At the r2SCAN level, cubic AlMgNi$_2$ (space group Fm-3m, no. 225) shows a states at the Fermi level per eV per atom of its element (Ni 3d) of 0.67 and a states at the Fermi level per eV per atom of its element (Al 3p) of 0.45.
At the r2SCAN level, tetragonal InNiRhTi (space group I-4m2, no. 119) shows a states at the Fermi level per eV per atom of its element (Ti 3d) of 0.46, a states at the Fermi level per eV per atom of its element (Ni 3d) of 0.35, a states at the Fermi level per eV per atom of its element (Rh 4d) of 0.23, a states at the Fermi level per eV per atom of its element (In 5s) of 0.004 and a states at the Fermi level per eV per atom of its element (In 5p) of 0.21.
According to r2SCAN, orthorhombic In$_5$Rh$_6$Sc (space group Cmmm, no. 65) has a states at the Fermi level per eV per atom of its element (Sc 3d) of 0.24, a states at the Fermi level per eV per atom of its element (Rh 4d) of 0.46, a states at the Fermi level per eV per atom of its element (In 5s) of 0.018 and a states at the Fermi level per eV per atom of its element (In 5p) of 0.19.
According to r2SCAN, rhombohedral Co$_3$Gd$_2$Zn$_{14}$ (space group R-3m, no. 166) has a states at the Fermi level per eV per atom of its element (Gd 5d) of 0.83, a states at the Fermi level per eV per atom of its element (Gd 4f) of 0.028, a states at the Fermi level per eV per atom of its element (Co 3d) of 0.93 and a states at the Fermi level per eV per atom of its element (Zn 3d) of 0.011.
According to r2SCAN, monoclinic AuK$_3$LiO$_4$ (space group C2/c, no. 15) has a states at the Fermi level per eV per atom of its element (Au 5d) of 1.26 and a states at the Fermi level per eV per atom of its element (O 2p) of 1.41.
According to r2SCAN, BaAuGe (space group P213) has a states at the Fermi level per eV per atom of its element (Ba 5d) of 0.30, a states at the Fermi level per eV per atom of its element (Au 5d) of 0.083, a states at the Fermi level per eV per atom of its element (Ge 4s) of 0.014 and a states at the Fermi level per eV per atom of its element (Ge 4p) of 0.39.
At the r2SCAN level, tetragonal B$_2$Hf$_2$InRu$_5$ (space group P4/mbm, no. 127) shows a states at the Fermi level per eV per atom of its element (Hf 5d) of 0.46, a states at the Fermi level per eV per atom of its element (Ru 4d) of 0.91, a states at the Fermi level per eV per atom of its element (In 5s) of 0.005, a states at the Fermi level per eV per atom of its element (In 5p) of 0.18 and a states at the Fermi level per eV per atom of its element (B 2p) of 0.086.
At the r2SCAN level, tetragonal MnPt$_2$Ti (space group P4/mmm, no. 123) shows a states at the Fermi level per eV per atom of its element (Ti 3d) of 1.52, a states at the Fermi level per eV per atom of its element (Mn 3d) of 0.74 and a states at the Fermi level per eV per atom of its element (Pt 5d) of 0.19.
According to r2SCAN, orthorhombic B$_3$V$_2$ (space group Cmcm, no. 63) has a states at the Fermi level per eV per atom of its element (V 3d) of 0.88 and a states at the Fermi level per eV per atom of its element (B 2p) of 0.051.
At the r2SCAN level, triclinic IrNa$_6$O$_8$ (space group P-1, no. 2) shows a states at the Fermi level per eV per atom of its element (Ir 5d) of 1.40 and a states at the Fermi level per eV per atom of its element (O 2p) of 0.33.
At the r2SCAN level, tetragonal B$_2$CrMn$_5$Ti$_2$ (space group P4/mbm, no. 127) shows a states at the Fermi level per eV per atom of its element (Ti 3d) of 0.58, a states at the Fermi level per eV per atom of its element (Cr 3d) of 0.33, a states at the Fermi level per eV per atom of its element (Mn 3d) of 0.59 and a states at the Fermi level per eV per atom of its element (B 2p) of 0.075.
According to r2SCAN, rhombohedral CaLa$_2$Pd$_9$ (space group R-3m, no. 166) has a states at the Fermi level per eV per atom of its element (Ca 3d) of 0.15, a states at the Fermi level per eV per atom of its element (La 5d) of 0.39, a states at the Fermi level per eV per atom of its element (La 4f) of 0.030 and a states at the Fermi level per eV per atom of its element (Pd 4d) of 0.32.
According to r2SCAN, monoclinic NiPTa (space group P2$_1$/m, no. 11) has a states at the Fermi level per eV per atom of its element (Ta 5d) of 0.77, a states at the Fermi level per eV per atom of its element (Ni 3d) of 0.50 and a states at the Fermi level per eV per atom of its element (P 3p) of 0.11.
According to r2SCAN, orthorhombic GeHfPt$_2$ (space group Cmcm, no. 63) has a states at the Fermi level per eV per atom of its element (Pt 5d) of 0.30, a states at the Fermi level per eV per atom of its element (Hf 5d) of 0.57, a states at the Fermi level per eV per atom of its element (Ge 4s) of 0.020 and a states at the Fermi level per eV per atom of its element (Ge 4p) of 0.33.
At the r2SCAN level, MnPd7P2 (space group I4/mmm) shows a states at the Fermi level per eV per atom of its element (Mn 3d) of 0.15, a states at the Fermi level per eV per atom of its element (Pd 4d) of 0.29 and a states at the Fermi level per eV per atom of its element (P 3p) of 0.52.
At the r2SCAN level, rhombohedral GePd$_4$Se$_8$ (space group R-3m, no. 166) shows a states at the Fermi level per eV per atom of its element (Pd 4d) of 0.40, a states at the Fermi level per eV per atom of its element (Ge 4s) of 0.15, a states at the Fermi level per eV per atom of its element (Ge 4p) of 0.26 and a states at the Fermi level per eV per atom of its element (Se 4p) of 0.38.